TiN(001)/a-HfO₂/TiN(001) MIM structure, O atom (bonded to 3 Hf at 2.01 to 2.20 Å; 3.1 Å from the defect's centre; 4.3 Å into the amorphous HfO2 from the electrode's outer plane) at interstitial N (2.2 Å into the amorphous HfO2 from the electrode's outer plane) in a stack by LAK ΔSCF on r2SCAN geometries (remark: atoms' shifts narrowly missed their lab check; one small model of the interface; the stack has a lower, rebuilt form; includes a wider rearrangement of the stack) -> ΔEB(O 1s) relative to the same atom in the defect-free system -1.20 eV